DFT results

r2SCAN with the gap of HSE06, with independent particles gives NaCl-type praseodymium mononitride a film extinction coefficient at 365 nm of 0.99 and a refractive index n of the film at 365 nm of 2.45.

r2SCAN, with independent particles gives BaMgPb (space group P4/nmm) a film extinction coefficient at 365 nm of 3.19 and a refractive index n of the film at 365 nm of 2.16.

r2SCAN, with independent particles predicts that 6H-BaFeO3 has a film extinction coefficient at 365 nm of 1.60 and a refractive index n of the film at 365 nm of 1.86.

r2SCAN+rVV10, with independent particles predicts that Pr1 Sb1 Te1 (space group P4/nmm, tetragonal) has a film extinction coefficient at 365 nm of 2.07 and a refractive index n of the film at 365 nm of 3.00.